Simulation summary

Task: estimate the HSE06 ΔSCF result for an O atom (bonded to 3 Al at 1.73 to 1.94 Å; 2.5 Å from the defect's centre; 5.1 Å into the amorphous Al2O3 from the interface) at an O vacancy (charge +2; 5.1 Å into the amorphous Al2O3 from the interface) in a stack of bilayer of a-Al2O3 on top of a-InGaZnO4 (remark: atoms' shifts narrowly missed their lab check; one small model of the interface; includes a wider rearrangement of the stack; the band offset between the layers probably has the wrong sign).
Answer: O 1s BE shift (reference: mean peak position inside the amorphous InGaZnO4, defect absent) 0.84 eV

Task: estimate the r2SCAN ΔSCF result for an O atom (bonded to 3 Al at 1.78 to 1.97 Å and 1 Ru at 2.22 Å; 2.2 Å into the amorphous Al2O3 from the electrode's outer plane) in a stack of Ru/a-Al2O3/Ru junction with (0001)-oriented electrodes (remark: atoms' shifts narrowly missed their lab check; one small model of the interface; the stack has a lower, rebuilt form; the shift's zero is unsure by a few tenths of an eV).
Answer: O 1s core-level shift with respect to the mean binding energy in a-Al2O3 3–5.5 Å from the metal -0.29 eV

Q: What does PBEsol ΔSCF on r2SCAN+rVV10 geometries give for an O atom (in CHO2; bonded to C, and to Ru of the surface) of reacted HCOOH (split into CHO2 (on Ru) and H (on Ru)) on adsorbate-free Ru (0001) facet (coverage 0.99 × 10¹⁴ cm⁻²) (remark: not checked against measurements; other products may be lower)?
A: The ΔE_B(O 1s) relative to C-bonded O in HCOOH gas with the surface's pre-adsorption work function added is -2.59 eV.

Q: What does PBEsol ΔSCF on HSE06 geometries give for an O atom (bonded to 4 Hf at 2.09 to 2.51 Å; 1.9 Å into the amorphous HfO2 from the interface) in a stack of bilayer of a-HfO2 on top of a-In3GaZn2O8 (remark: atoms' shifts narrowly missed their lab check; one small model of the interface; includes this model's interface dipole)?
A: The O 1s chemical shift from the average binding energy in the bulk-like region of the amorphous In3GaZn2O8 is -0.02 eV, the ΔE_B(O 1s, initial state) relative to the amorphous In3GaZn2O8 interior mean is -0.16 eV and the final-state contribution to the O 1s core-level shift relative to the mean line inside the amorphous In3GaZn2O8 is 0.14 eV.

Task: estimate the HSE06 ΔSCF on r2SCAN geometries result for the O atom (of those within 4 Å) whose 1s level changes most at interstitial H (charge -1) in amorphous indium-zinc oxide (5:1 In:Zn) (remark: not checked against measurements; a learned potential made the glass; without the cell's charged background, about 0.2 eV higher per unit of positive charge; some sites include a lasting rearrangement of the glass; most sites probably have a lower form).
Answer: O 1s XPS binding-energy shift from the element's mean in the defect-free film (8-site average) -0.26 eV, O 1s chemical shift with respect to the average O 1s binding energy in the defect-free film, lowest of 8 sites -0.65 eV, highest O 1s core-level shift among 8 sites, relative to the mean O 1s binding energy of the defect-free film 0.16 eV, mean O 1s core-level binding-energy shift over the 3 sites bonded to 3 In (relative to the O mean in the defect-free film) -0.50 eV and ΔBE(O 1s) vs. the defect-free film's O mean, avg. of the 3 sites bonded to 3 In + 1 Zn -0.23 eV

Q: What does LAK ΔSCF on r2SCAN geometries give for an O atom (neighbours Ga at 1.90 Å (which has 3 O), Ga at 2.14 Å (4 O), In at 2.19 Å (6 O), In at 2.37 Å (6 O); 2.61 Å from the defect) at an O vacancy (charge 0; the missing O was bonded to 1 In and 2 Ga; nearest metals Ga at 1.6 Å, Ga at 1.9 Å, In at 2.0 Å, Ga at 3.2 Å and In at 3.2 Å) in amorphous In-Ga oxide (In:Ga = 3:1) (remark: not checked against measurements; a learned potential made the glass)?
A: The ΔBE(O 1s) relative to the O mean in the defect-free film is -0.06 eV.

Task: estimate the r2SCAN ΔSCF on HSE06 geometries result for an O atom (bonded to 1 Si at 1.57 Å and 1 La at 2.34 Å with an angle of 120°; 1.3 Å into the amorphous SiO2 from the interface) in a stack of bilayer of a-La2O3 on top of a-SiO2 (remark: atoms' shifts narrowly missed their lab check; one small model of the interface; includes this model's interface dipole).
Answer: O 1s chemical shift from the average binding energy in the bulk-like region of the amorphous La2O3 0.86 eV

Task: estimate the HSE06 ΔSCF on r2SCAN geometries result for an O atom (neighbours In at 2.08 Å (which has 6 O), In at 2.17 Å (5 O), In at 2.18 Å (4 O); 2.82 Å from the defect) at an O vacancy (charge 0; the missing O was bonded to 3 In; nearest metals In at 1.9 Å, In at 1.9 Å, In at 2.0 Å, Ga at 3.5 Å and In at 3.8 Å) in non-crystalline In–Ga–Zn oxide with [In]:[Ga]:[Zn] = 3:1:1 (remark: not checked against measurements; a learned potential made the glass).
Answer: ΔBE(O 1s) relative to the O mean in the defect-free film -0.56 eV